Crystal & System & Method & Remark & Result \\
\hline
gaseous LaCl2(SH) & name: dichloro(sulfanyl)lanthanum & binary-encounter-Bethe (BEB) theory on Hartree-Fock orbitals with an ωB97M-V threshold & not checked against measurements; Hartree-Fock's electronic state may differ from DFT's & total electron-impact ionization cross section at 10 eV 0.0363 Å²; total electron-impact ionization cross section at 12 eV 0.624 Å²; total electron-impact ionization cross section at 15 eV 3.02 Å²; total electron-impact ionization cross section at 20 eV 6.92 Å²; total electron-impact ionization cross section at 30 eV 11.4 Å²; total electron-impact ionization cross section at 50 eV 14.8 Å² \\
Mo(110) + 0.9 F nm⁻² (terrace) & etch step *MoF2 + *F → MoF3(g) (the Mo is an adatom, and takes F from the terrace), 1.12 nm^2 surface supercell & RPBE//r2SCAN+rVV10 & not checked against measurements & activation barrier 0.79 eV \\
loss of one H atom from adsorbed CH$_3$C(CH$_3$)NH$_2$ to the Rh(111) surface, leaving CH$_3$C(CH$_2$)NH$_2$* and H* & - & harmonic transition-state theory on RPBE//rev-vdW-DF2 & - & log10 of the forward rate constant in s⁻¹ (200 °C) 6.6; log10 of the forward rate constant in s⁻¹ (300 °C) 7.7; log10 of the forward rate constant in s⁻¹ (400 °C) 8.5; log10 of the backward rate constant in s⁻¹ (300 °C, per site at unit coverages) 6.3 \\
amorphous SiO2 with 4.1 OH per nm² & band of the antisymmetric Si-Cl stretch of Cl bonded to Si (mixed with the skeletal bend at Si bonded to three Cl and O; the lower in wavenumber of 2 such; one mode per cell) at the reacting site after the step O-H* + SiCl4 → O-SiCl3* + HCl, 1.5 nm² cell & r2SCAN+rVV10 & one small patch, and a learned potential made the glass; the product may have lower forms & mean length of the stretching bonds 2.033 Å; Cartesian force constant between the bond's two atoms (along the bond) 15.2 eV/Å² \\
monoclinic HfO$_2$ & F interstitial next to the F interstitial (F$_\text{i}$–F$_\text{i}$), q = -2 & r2SCAN & - & Bader charge of O (mean over 2 atoms 5.3 Å from the defect's centre) -1.27 e \\
reduced-density amorphous InGaZnO$_4$ (ρ = 4.75 g cm⁻³) & In atom (with a share of the trapped electrons; neighbours O at 2.12, 2.13, 2.25, 2.28 and 2.37 Å; nearest metal In at 2.80 Å; 2.38 Å from the defect) at an O vacancy holding one H (charge -1; as H on metal; the missing O was bonded to 2 In and 1 Zn; nearest metals In at 1.4 Å, In at 2.4 Å, Zn at 2.6 Å, Ga at 3.1 Å and In at 3.7 Å) & HSE06 on r2SCAN geometries & such values missed their lab check, which had only other elements; a learned potential made the glass; metals trap two of the electrons, and in HSE06 such forms are almost never as stable as charge +1 & quadrupole coupling C_Q of ¹¹⁵In 225 MHz; field-gradient asymmetry η 0.59 \\
a-In-Zn-O (cation ratio In:Zn = 1:5) & In atom (bonded to 6 O; 3.96 Å from the defect) at interstitial H (charge -1; as a hydroxyl; nearest metals Zn at 2.3 Å, Zn at 2.3 Å, In at 2.5 Å, Zn at 2.6 Å and Zn at 2.6 Å) & LAK on r2SCAN geometries & such values missed their lab check, which had only other elements; a learned potential made the glass; it may ionize in a larger cell; metals trap two of the electrons, and in HSE06 such forms are almost never as stable as charge +1; includes a lasting rearrangement of the glass & quadrupole coupling C_Q of ¹¹⁵In 202 MHz \\
slab model of the orthorhombic Pca21 ZrO$_2$ (101) surface (free-standing, 8 cation layers) & polar c direction, ε$_∥$ = +1.5% (biaxial), each 38 Å² cell carrying 1 extra OH⁻ on its positive surface and 1 extra H⁺ on its negative surface & r2SCAN+rVV10 & not checked against measurements & mean cation Bader charge in cation layer 7 (counted from the polarization's positive face) 2.68 e; mean cation Bader charge in cation layer 8 (counted from the polarization's positive face) 2.61 e \\
amorphous InGaZnO_x (In/Ga/Zn molar ratio 5/1/6) & Zn atom (bonded to 4 O; 3.70 Å from the defect) at an O vacancy holding one H (charge -1; as H on metal; the missing O was bonded to 1 In and 3 Zn; nearest metals Zn at 1.6 Å, Zn at 1.8 Å, In at 2.0 Å, Zn at 2.2 Å and Zn at 3.1 Å) & r2SCAN & not checked against measurements; a learned potential made the glass; it may ionize in a larger cell; metals trap two of the electrons, and in HSE06 such forms are almost never as stable as charge +1; without the cell's charged background, about 0.2 eV higher per unit of positive charge; with the core hole its sign may differ & initial-state Zn 1s binding-energy shift (relative to its element's mean in the defect-free film) 0.01 eV; initial-state Zn 1s binding-energy shift (relative to the same atom without the defect) -0.14 eV \\
clean Ru(0001) & surface Ru atom (bonded to 9 Ru, and to 2 C and Mo of the adsorbate; 0.2 Å above the adsorbate-free surface's top heavy atom; one of 2 alike) beside reacted Mo(C6H6)2 (split into C12H10Mo (on Ru) and 2 × H (on Ru)), adsorbed at an areal density of 0.99/nm² & r2SCAN on r2SCAN+rVV10 geometries & other products may be lower & Bader charge of Ru (ground state) 0.04 e; Bader charge of Ru (with the core hole, counting its charge) -0.23 e; range of the initial-state Ru 3d5/2 shifts over the like atoms (highest less lowest) 0.12 eV \\
SiH$_4$ adsorbed on the clean α-Al$_2$O$_3$(1$\bar{1}$02) surface & molecular adsorption, coverage 0.82 nm⁻² & RPBE-D3//r2SCAN+rVV10 & not checked against measurements & adsorption energy (negative if bound) -0.62 eV \\
tetragonal P42/nmc HfO$_2$ containing 75 substitutional Zr atoms per 100 cation sites (dopants successively filling adjacent cation sheets normal to the polar phase's [100] direction) & Zr$_{24}$Hf$_8$O$_{64}$ periodic cell, no epitaxial constraint, relaxed lattice & HSE06 & - & shortest edge of the pseudocubic cell 5.070 Å; middle edge of the pseudocubic cell 5.070 Å; longest edge of the pseudocubic cell 5.198 Å \\